rVV10 run on ZnSb2P2I2 in R3m finished: density of states within about 0.4 eV of the Fermi energy = 0.428 states/eV per atom
DFT (PBEsol) run on Ga3NAs2 in Imm2 finished: theoretical density = 5.666 g/cm3, mean nearest-neighbour distance = 2.130 Å, lattice parameter along the a axis = 3.725 Å, lattice constant b = 11.25 Å, c = 5.216 Å, average distance from the N site to its 4 nearest neighbors = 2.032 Å
PBE+D3(BJ) run on Sn2S2SeTe in P3m1 finished: formation enthalpy = -0.34 eV atom⁻¹
PET-MAD-S 1.6 (machine-learned potential) run on α-LiFeO2-type lithium indate, -2.4% (001) biaxial strain finished: volume = 10.9 Å3/atom
MACE-MPA-0 (machine-learned potential) run on MoRe3 in Pmm2 finished: lowest optical phonon frequency at Γ (imaginary shown as negative) = 67.80 1/cm
DFT-LDA run on SbB7P8 in Imm2 (remark: doubtful: it includes the strain energy of another functional's geometry) finished: formation enthalpy = 0.46 eV atom⁻¹
DFT (PBEsol) run on In3P2Sb in P3m1, -1% (0001) biaxial strain finished: lattice parameter along the a axis = 4.250 Å, c = 10.63 Å, theoretical density = 5.273 g/cm3, mean nearest-neighbour distance = 2.576 Å, minimum first-shell distance around P = 2.528 Å, longest P bond length in the first coordination shell = 2.579 Å
DFT (PBE) run on MnFePtNi5 in Immm finished: magnetization M = 1.24 μB per atom
MACE-MPA-0 (machine-learned potential) run on HfSi5C6 in Pm finished: B0 = 183 GPa
DFT-LDA run on InGa2Sb3 in P3m1 finished: volume = 29.8 Å3/atom
Buckingham (force field) run on anatase TiO2 in I41/amd, +1.2% biaxial strain in the (001) plane finished: strain-induced change in total energy = 4.243 meV per atom, mean in-plane stress (negative in compression) = 4.915 GPa
PET-OMat-S (machine-learned potential) run on Ru2FePb in Fm-3m finished: B0 = 189 GPa